Computed values

Crystal; Space group; Case; Method; Remark; Result
Zr2RuGa8; P4/mmm; -; r2SCAN meta-GGA; -; "L* value 77; CIELAB red-green coordinate a* 3; yellowness (b*) -2; CIELAB chroma 4"
Cu3 Mn1; I4/mmm; -; r2SCAN meta-GGA; -; calculated band gap 0.00 eV
B8 Sc3 Zr1; P6/mmm; -; r2SCAN meta-GGA; -; "ωp 4.59 eV; √⟨v_F²⟩ 5.88 ×10⁵ m/s; bulk resistivity × electron mean free path 14.3 ×10⁻¹⁶ Ω m²; smallest principal plasma frequency 3.83 eV; largest principal plasma frequency 4.92 eV; ρλ along the most favorable axis 11.9 ×10⁻¹⁶ Ω m²"
La3 O1 Sn1; P-1; -; r2SCAN+rVV10; -; E_form -1.62 eV/atom
Bi1 Hf1 P1 Zr1; P-6m2; -; r2SCAN meta-GGA; metallic, and in good metals electrons carry most of the heat; "Pugh's ratio B/G 1.70; vl 4.61 km/s; transverse speed of sound 2.65 km/s; mean sound speed 2.94 km/s; θD 314 K; κ_min 0.71 W m⁻¹ K⁻¹"
B4 Cr2 V1 W3; Amm2; -; r2SCAN meta-GGA; -; resistivity × MFP, worst axis 13.8 ×10⁻¹⁶ Ω m²
HfP2S8; C2/m; -; r2SCAN+rVV10; -; "average partial charge on hafnium by Bader partitioning 2.26 e; average partial charge on phosphorus by Bader partitioning 1.52 e; average partial charge on sulfur by Bader partitioning -0.66 e"
Ni1 Np1 O6 Ra2; Fm-3m; 237Np Mössbauer spectrum; r2SCAN meta-GGA; -; "isomer shift (IS) at the Np site relative to NpAl2 -58 mm/s; Np quadrupole interaction eQV_zz 0.00 mm/s"